Relaxed structures from a DFT study of Cr on Hf's site in HfZrO4 (Pc); polar orthorhombic phase, Hf and Zr in alternate (001) planes

They can include metastable forms, forms that only their symmetry keeps from distorting, and reference structures, such as a clean host or a free molecule. Many lattices were held, and may come from another functional. Learned potentials proposed many of the starting structures, and made any amorphous part.

A supercell with the defect (1 Cr, 23 Hf, 96 O and 24 Zr atoms, net moment 2 μB), relaxed in HSE06:
144
Lattice="-5.2731 -10.1022 5.0861 -5.25 5.0511 -10.1482 5.2808 -5.0511 -10.1641" pbc="T T T"
Zr -0.094 -1.19 -17.758
O -1.4 -4.887 -16.49
O -1.389 0.177 -16.501
O -0.728 -2.224 -16.004
Hf -2.445 -6.232 -15.222
Hf 0.208 -3.876 -15.237
Hf -2.427 -1.176 -15.233
O -3.819 -5.232 -13.961
O -1.184 -4.86 -13.975
O -3.811 -0.172 -13.987
O -1.172 0.173 -13.971
O 0.733 -2.83 -13.493
O -4.557 -7.933 -13.423
O -1.928 -7.242 -13.443
O -4.554 -2.861 -13.437
O -1.915 -2.179 -13.443
Zr -2.762 -8.917 -12.673
Zr -5.42 -6.242 -12.673
Zr -0.158 -6.216 -12.697
Zr -2.785 -3.861 -12.685
Zr -0.134 -1.188 -12.689
Zr -2.779 1.186 -12.688
Zr 2.457 -3.892 -12.643
O 1.035 -5.043 -11.569
O -4.039 -10.279 -11.397
O -1.413 -9.924 -11.395
O -4.08 -5.221 -11.401
O -1.495 -4.893 -11.407
O -4.036 -0.179 -11.418
O -1.411 0.188 -11.407
O 3.71 -5.034 -11.32
O -3.354 -7.896 -10.887
O -5.983 -7.246 -10.865
O -0.71 -7.245 -10.88
O -3.367 -2.841 -10.881
O 1.898 -2.813 -10.887
O -5.99 -2.196 -10.875
O -0.73 -2.209 -10.905
O -3.358 2.213 -10.884
Hf 0.176 -3.886 -10.163
Hf -2.437 -1.184 -10.155
Hf -2.446 -11.291 -10.128
Hf -5.079 -8.918 -10.142
Hf 0.17 -8.879 -10.104
Cr 3.005 -6.37 -10.051
Hf -2.47 -6.227 -10.143
Hf -5.091 -3.871 -10.138
Hf -5.061 1.155 -10.129
O 1.507 -5.291 -9.013
O -3.809 -10.255 -8.881
O -1.171 -9.915 -8.889
O -3.817 -5.222 -8.876
O -6.452 -4.876 -8.872
O -1.182 -4.881 -8.89
O 4.105 -4.935 -8.895
O -3.808 -0.183 -8.893
O -6.441 0.171 -8.87
O -1.173 0.166 -8.88
O -4.549 -7.903 -8.353
O -1.909 -7.243 -8.363
O 3.364 -7.232 -8.428
O -1.908 -2.19 -8.359
O -4.533 2.175 -8.354
O -1.925 -12.281 -8.347
O 0.714 -7.944 -8.314
O -7.187 -7.237 -8.342
O -4.549 -2.869 -8.344
O 0.724 -2.904 -8.348
O -7.183 -2.192 -8.348
Zr 2.491 -3.932 -7.689
Zr -0.159 -11.302 -7.614
Zr -2.783 -8.908 -7.594
Zr 2.487 -8.926 -7.6
Zr -5.419 -6.232 -7.595
Zr -0.13 -6.234 -7.64
Zr -8.056 -3.87 -7.585
Zr -2.776 -3.863 -7.6
Zr -5.409 -1.197 -7.591
Zr -0.13 -1.208 -7.607
Zr -2.766 1.18 -7.611
O 1.235 -5.238 -6.381
O -4.054 -10.266 -6.324
O 1.219 -10.284 -6.338
O -1.41 -9.934 -6.33
O -9.359 -5.209 -6.311
O -4.045 -5.223 -6.315
O -6.691 -4.876 -6.31
O -1.398 -4.868 -6.334
O -4.037 -0.176 -6.347
O -1.402 0.188 -6.311
O -0.745 -12.355 -5.838
O -3.354 -7.895 -5.795
O 1.914 -7.905 -5.808
O -5.989 -7.254 -5.795
O -0.72 -7.249 -5.811
O -8.629 -2.85 -5.786
O 1.912 -2.86 -5.821
O -3.351 -2.843 -5.793
O -5.982 -2.206 -5.783
O -0.716 -2.198 -5.808
O -3.355 2.211 -5.829
Hf -2.454 -11.281 -5.067
Hf -5.087 -8.92 -5.057
Hf 0.177 -8.922 -5.077
Hf -2.441 -6.223 -5.071
Hf 0.201 -3.869 -5.092
Hf -2.445 -1.17 -5.068
Hf 0.166 -13.983 -5.043
Hf -7.706 -6.237 -5.046
Hf -5.073 -3.867 -5.039
O -3.823 -10.287 -3.8
O -1.194 -9.929 -3.807
O -9.066 -5.231 -3.789
O -3.803 -5.22 -3.785
O -6.434 -4.879 -3.785
O -1.19 -4.862 -3.806
O -3.819 -0.174 -3.847
O -1.189 0.193 -3.75
O -1.916 -12.319 -3.302
O -4.56 -7.906 -3.271
O -7.17 -7.233 -3.265
O -1.924 -7.231 -3.28
O 0.695 -2.866 -3.274
O -1.918 -2.189 -3.298
O -4.539 -2.863 -3.237
Zr -2.796 -8.909 -2.525
Zr -5.405 -6.221 -2.489
Zr -0.158 -6.238 -2.536
Zr -2.755 -3.848 -2.534
Zr -0.188 -1.202 -2.491
O -4.057 -10.271 -1.245
O -1.445 -9.922 -1.248
O -4.048 -5.096 -1.225
O -1.424 -4.861 -1.244
O -3.387 -7.859 -0.743
O -5.984 -7.239 -0.701
O -0.731 -2.22 -0.678
O -3.268 -2.61 -0.636
Hf -2.472 -11.293 0.01
Hf -5.094 -8.93 0.03
Hf -2.455 -6.223 0.024
O -3.836 -10.279 1.279
O -3.819 -5.219 1.28
O -4.554 -7.909 1.797
